[DFT (PBEsol)] ordered BaZnSi0.5Sn0.5 (No. 187): volume = 28.3 Å³/atom